DFT results

ilmenite-type zinc tin trioxide, Zn-site vanadium, 25% V doping by PBEsol (remark: doubtful: the moment doesn't fit the electron count, so bands are partly filled on this k-mesh) → total magnetization of the cell 2.469 Bohr magnetons, largest local magnetic moment (spin contribution) 1.884 Bohr magnetons
M-type lutetium orthotantalate, Pd$_\text{Lu}$ center, 1/4 substitution by r²SCAN+D3(BJ)-ATM → total magnetization of the cell 1 Bohr magnetons, largest local magnetic moment (spin contribution) 0.616 Bohr magnetons
rhombohedral AgRbF$_2$ (R$\bar{3}$m, No. 166), V$_\text{Rb}^{×}$ center, 28-atom supercell by rMS-RPBEl → total magnetization of the cell 1.001 Bohr magnetons, largest local magnetic moment (spin contribution) 0.108 Bohr magnetons
tetragonal LuFr$_3$F$_6$ (I4/m, No. 87), V$_\text{Fr}^{×}$ center (6-fold site), 30-atom supercell by N12 → total magnetization of the cell 1 Bohr magnetons, largest local magnetic moment (spin contribution) 0.054 Bohr magnetons
trigonal CrMgCs$_2$H$_6$ (P$\bar{3}$m1, No. 164), Cs$_\text{i}^{×}$ center, 30-atom supercell by TASK → total magnetization of the cell 7.007 Bohr magnetons, largest local magnetic moment (spin contribution) 2.363 Bohr magnetons
LaIn2BiTe4 (P2/m), Ti substituting for Bi, 1 in 4 by HSE06 (remark: doubtful: the moment doesn't fit the electron count, so bands are partly filled on this k-mesh) → total magnetization of the cell 2 Bohr magnetons, largest local magnetic moment (spin contribution) 1.377 Bohr magnetons
monoclinic Sn$_2$GeSi$_{11}$ (Cm, No. 8), In$_\text{Sn}$ center (site 1 of 2), 1/6 substitution by r2SCAN (remark: doubtful) → total magnetization of the cell 0.343 Bohr magnetons, largest local magnetic moment (spin contribution) 0.032 Bohr magnetons
Pt3Al (I4/mcm), Co substituting for Al, 1 in 8 by PBEsol (remark: doubtful) → total magnetization of the cell 3.721 Bohr magnetons
tetragonal Tl$_9$GdTe$_6$ (I4/m, No. 87), Zn$_\text{Tl}$ center (9-fold site), 1/18 substitution by PBEsol (remark: doubtful) → total magnetization of the cell 14 Bohr magnetons, largest local magnetic moment (spin contribution) 6.923 Bohr magnetons
tetragonal PdTl$_2$Br$_4$ (P4/mmm, No. 123), Tl$_\text{Pd}^{×}$ center, 28-atom supercell by r2SCAN → total magnetization of the cell 1 Bohr magnetons, largest local magnetic moment (spin contribution) 0.209 Bohr magnetons
triclinic Zn$_2$Sr$_2$P$_3$ (P$\bar{1}$, No. 2), Pb$_\text{P}$ center (4-fold site), 1/12 substitution by HSE06 (remark: doubtful) → total magnetization of the cell 0.500 Bohr magnetons, largest local magnetic moment (spin contribution) 0.111 Bohr magnetons
Sr4IrO6 (R-3c), H substituting for O, 1 in 24 by PBEsol → total magnetization of the cell 3 Bohr magnetons, largest local magnetic moment (spin contribution) 0.425 Bohr magnetons
scheelite-type calcium molybdenum oxide (I4$_1$/a, No. 88), Ni$_\text{Mo}$ center, 1/4 substitution by TM → total magnetization of the cell 4 Bohr magnetons, largest local magnetic moment (spin contribution) 1.370 Bohr magnetons
Hf2ZrTiS8 (P3m1), neutral S vacancy (site 1 of 8), 36-atom cell by rVV10 (remark: doubtful: the cell isn't fully relaxed) → total magnetization of the cell 0.195 Bohr magnetons, largest local magnetic moment (spin contribution) 0.047 Bohr magnetons
Sr6Sn2O (P21/c), neutral O vacancy, 36-atom cell by TM (remark: doubtful) → total magnetization of the cell 0.101 Bohr magnetons, largest local magnetic moment (spin contribution) 0.002 Bohr magnetons
trigonal Ga$_6$In$_2$Se$_7$S (P3m1, No. 156), As$_\text{Se}$ center (site 3 of 7), 1/21 substitution by LDA (remark: doubtful) → total magnetization of the cell 0.001 Bohr magnetons, largest local magnetic moment (spin contribution) 0.000 Bohr magnetons
2H-gallium monoarsenide, Te$_\text{Ga}$ center, 1/18 substitution by mTASK → total magnetization of the cell 1 Bohr magnetons, largest local magnetic moment (spin contribution) 0.270 Bohr magnetons
MoCu$_2$Br$_6$, Cl$_\text{Br}$ center in a sheet, 1/24 substitution by PBEsol → total magnetization of the cell 8 Bohr magnetons, largest local magnetic moment (spin contribution) 1.658 Bohr magnetons
zinc blende SiGe, Li$_\text{Si}$ center, 1/27 substitution by PBEsol (remark: doubtful) → total magnetization of the cell 0.243 Bohr magnetons, largest local magnetic moment (spin contribution) 0.017 Bohr magnetons
rhombohedral Gd$_4$Sr$_3$O$_9$ (R3, No. 146), V$_\text{Gd}^{×}$ center (site 4 of 4), 32-atom supercell by r2SCAN → total magnetization of the cell 46 Bohr magnetons, largest local magnetic moment (spin contribution) 6.761 Bohr magnetons
orthorhombic tantalum(V) oxide (Cmmm, No. 65), Cr$_\text{Ta}$ center, 1/8 substitution by r²SCAN+rVV10 → total magnetization of the cell 1 Bohr magnetons, largest local magnetic moment (spin contribution) 0.944 Bohr magnetons
trigonal GaIn$_5$Se$_3$S$_3$ (P3m1, No. 156), Si$_\text{Ga}$ center, 1/4 substitution by LDA (remark: doubtful) → total magnetization of the cell 0.237 Bohr magnetons, largest local magnetic moment (spin contribution) 0.062 Bohr magnetons
rhombohedral VTiO$_3$ (R3c, No. 161), v$_\text{O}^{×}$ center, 40-atom supercell by PBEsol → total magnetization of the cell 0.000 Bohr magnetons, largest local magnetic moment (spin contribution) 1.433 Bohr magnetons
trigonal VMnInF$_6$ (P312, No. 149), neutral interstitial vanadium, 27-atom supercell by r2SCAN → total magnetization of the cell 26 Bohr magnetons, largest local magnetic moment (spin contribution) 4.376 Bohr magnetons